HSE06 hybrid DFT predicts that an O vacancy with added NH near the interface of amorphous HfO$_2$ on amorphous InGa$_3$Zn$_2$O$_8$ (0.7 Å deep in a-InGa$_3$Zn$_2$O$_8$, measured from interface 1) (remark: one site in one model; the glass itself may hold the carrier; the passivant doesn't stay bonded at the defect; the defect moves or rebonds away from this site; includes a wider rearrangement of the stack; this method missed its lab check) has a thermodynamic charge-state transition energy (+6/+5) measured from the valence band top of amorphous InGa$_3$Zn$_2$O$_8$ of 2.14 eV.